First-principles data

YFeGe [I4/mmm] by r2SCAN => Bader volume averaged over Y sites 16.9 Å3, Bader volume averaged over Fe sites 14.5 Å3, Bader volume averaged over Ge sites 25.5 Å3
CuNiTe [F$\bar{4}$3m] by r2SCAN => CIE 1976 lightness 66, a* (CIELAB colour) 6, CIE 1976 b* coordinate -15, C* value in CIELAB color space 16
CrRu$_3$Ga$_2$ [P4/mmm] by r2SCAN => ρλ figure of merit along the worst transport axis 18.0 ×10⁻¹⁶ Ω m², current spin polarization -19 %
NiCu$_2$Al$_6$ [Immm] by r2SCAN => reflectivity at 450 nm 51 %, reflectivity at 550 nm 24 %, reflectivity at 633 nm 72 %, reflectivity at 650 nm 79 %
KP3Zn4 [No. 166] by r2SCAN shifted to the HSE06 gap => theoretical absorption edge offset above E$_g$ 1.01 eV, E$_{onset}$ (direct absorption, α = 10/μm) 2.38 eV, α$_{direct}$ at λ = 589 nm 0.55 per μm, ideal PCE at 0.5 μm absorber thickness (direct transitions only) 13.3 %
MnNiPd$_2$ [P4/mmm] by r2SCAN => magnetic moment per atom 1.35 Bohr magnetons per atom
CaRh$_3$SnSi [P$\bar{6}$m2] by r2SCAN => electric field gradient (EFG) V$_{zz}$ at tin nuclei -11.5 ×10²¹ V/m², tin electric field gradient (EFG) asymmetry parameter 0.00, electric field gradient (EFG) V$_{zz}$ at silicon nuclei -4.09 ×10²¹ V/m², silicon electric field gradient (EFG) asymmetry parameter 0.00
Ca$_3$Ag$_4$Al$_7$ [C2/m] by r2SCAN => theoretical band-gap energy 0.00 eV
Pd6PtAg [P4/mmm] by r2SCAN => real permittivity ε′ at 633 nm -15, imaginary relative permittivity (2nk) at 633 nm 19
CaEuH$_2$I$_2$ [P4mm] by r2SCAN+rVV10 => energy separation to the next valence band of the same spin 0.00 eV, energy separation between the spin-up and spin-down valence-band maxima 2.44 eV
half-Heusler LuNiBi by r2SCAN => E$_{form}$ -0.69 eV per atom
CsFeSbF$_6$ [P1] by r2SCAN+U => electron mass in a direction 28° away from the perpendicular to the b–c plane 2.9 m_e, m$_e$* (15° from [011]) 4.8 m_e, m$_e$* (11° from [11$\bar{1}$]) 7.7 m_e
NbMoGaC [P$\bar{3}$m1] by r2SCAN => σ$_{abs}$/V for a small spherical nanoparticle in water at λ = 400–700 nm 11 μm²/μm³, σ$_{abs}$/V for a small spherical nanoparticle in water at λ = 700–1350 nm 5.2 μm²/μm³
Ca2GaBi2 [Cmc21] by r2SCAN+rVV10 => interband contribution to ε$_2$ at 0.5 eV 1.4, interband contribution to ε$_2$ at 0.75 eV 4.3, interband contribution to ε$_2$ at 1 eV 6.0, interband contribution to ε$_2$ at 1.25 eV 6.4, interband contribution to ε$_2$ at 1.5 eV 9.9, interband contribution to ε$_2$ at 2 eV 18
Bi$_4$HgSeS$_6$ [C2/m] by r2SCAN+rVV10 => energy above the convex hull 13 meV atom⁻¹, atomization energy per atom 3.08 eV per atom, volumetric mass density 7.01 g cm⁻³, E$_{form}$ (SOC) -0.308 eV per atom
CsCaPuF$_6$ [Imma] by r2SCAN+U => magnitude of e²qQ/h at the Ca site 3.40 MHz, highest-frequency Ca NQR line 0.718 MHz